Crystal & Case & Method & Remark & Result \\
\hline
α-cristobalite SiO2(101) with 4.9 single silanols per nm² & band of the O-H stretch of weakly hydrogen-bonded OH bonded to Si (2 modes per cell) at the reacting site before the step O-H* + HfCl4 → O-HfCl3* + HCl, 1.6 nm² cell & GGA-PBEsol & such values missed their lab check in r2SCAN+rVV10 & intensity-weighted centroid of the harmonic frequencies 3491 cm⁻¹ \\
clean (2 × 1) Si(001) surface & band of the Ge-P stretch of PH2 bonded to Ge (one mode per cell) at the reacting site after the step PH3(g) → PH2* + H* (at the two atoms of one dimer (bare Ge and bare Ge)), 2.4 nm² surface cell & GGA-PBEsol & the product may have lower forms & harmonic frequency 338 cm⁻¹ \\